HSE06@PBE predicts that Cd2 S3 Se1 Zn2 (space group P3m1) ((0001) plane strained biaxially by +3%, remaining dimensions unchanged) has a calculated E<sub>gap</sub> of 1.67 eV. DFT (PBE) predicts that N4 Pb1 Si2 (space group I-42d) has a calculated E<sub>gap</sub> of 0.84 eV. HSEsol predicts that Lu4 O12 Ti3 (space group R-3) (at a pressure of 4 GPa) has a calculated E<sub>gap</sub> of 4.18 eV. HSE06@PBE predicts that Zn3S2Se (space group P3m1) (+2.4% biaxial strain in the (0001) plane) has a calculated E<sub>gap</sub> of 2.50 eV.